DFT results

β-silicon carbide, point defect Fe$_\text{C}$, neutral, off-site Fe, vacancy–interstitial-like, defect concentration 1×10²⁰ cm⁻³ | r²SCAN + T-matrix and Boltzmann transport (remark: this method missed its lab check) | average inverse relaxation time for phonon-defect scattering at 2 THz (mass term only): 0.18 ns⁻¹ | average inverse relaxation time for phonon-defect scattering at 3 THz (mass term only): 1.1 ns⁻¹ | average inverse relaxation time for phonon-defect scattering at 4 THz (mass term only): 4.6 ns⁻¹ | average inverse relaxation time for phonon-defect scattering at 6 THz (mass term only): 60 ns⁻¹ | average inverse relaxation time for phonon-defect scattering at 8 THz (mass term only): 120 ns⁻¹ | average inverse relaxation time for phonon-defect scattering at 12 THz (mass term only): 46 ns⁻¹
indium gallium zinc oxide (R3m, rhombohedral), point defect Be$_\text{In}$, ordered structure, charge state -1, off-center Be, free-carrier scattering neglected, defect concentration 1 × 10²⁰ cm⁻³ | r²SCAN + T-matrix and Boltzmann transport (remark: this method missed its lab check on dopants that give free carriers; the real, disordered material conducts heat much less well) | average inverse relaxation time for phonon-defect scattering at 0.5 THz (mass term only): 0.013 ns⁻¹ | average inverse relaxation time for phonon-defect scattering at 1 THz (mass term only): 0.18 ns⁻¹ | average inverse relaxation time for phonon-defect scattering at 1.5 THz (mass term only): 0.88 ns⁻¹ | average inverse relaxation time for phonon-defect scattering at 2 THz (mass term only): 1.8 ns⁻¹ | average inverse relaxation time for phonon-defect scattering at 3 THz (mass term only): 13 ns⁻¹ | average inverse relaxation time for phonon-defect scattering at 4 THz (mass term only): 31 ns⁻¹
C (Fd-3m), Ga on C's site, charge -1, no free-carrier scattering, 1e20 defects/cm³ | HSE06 (partly with r²SCAN force constants) + T-matrix and Boltzmann transport (remark: the same calculation in r2SCAN missed its lab check on dopants that give free carriers) | average inverse relaxation time for phonon-defect scattering at 4 THz (mass term only): 1.3 ns⁻¹ | average inverse relaxation time for phonon-defect scattering at 6 THz (mass term only): 10 ns⁻¹ | average inverse relaxation time for phonon-defect scattering at 8 THz (mass term only): 87 ns⁻¹ | average inverse relaxation time for phonon-defect scattering at 12 THz (mass term only): 280 ns⁻¹ | average inverse relaxation time for phonon-defect scattering at 16 THz (mass term only): 80 ns⁻¹ | average inverse relaxation time for phonon-defect scattering at 24 THz (mass term only): 74 ns⁻¹
ZB indium phosphide, point defect Na$_\text{In}$, net charge -2 per defect, number density 1 x 10^20/cm^3, scattering by free charge carriers excluded | HSE06 (partly with r²SCAN force constants) + T-matrix and Boltzmann transport (remark: the same calculation in r2SCAN missed its lab check on dopants that give free carriers) | average inverse relaxation time for phonon-defect scattering at 0.5 THz (mass term only): 0.028 ns⁻¹ | average inverse relaxation time for phonon-defect scattering at 1 THz (mass term only): 0.49 ns⁻¹ | average inverse relaxation time for phonon-defect scattering at 1.5 THz (mass term only): 3.0 ns⁻¹ | average inverse relaxation time for phonon-defect scattering at 2 THz (mass term only): 13 ns⁻¹ | average inverse relaxation time for phonon-defect scattering at 3 THz (mass term only): 73 ns⁻¹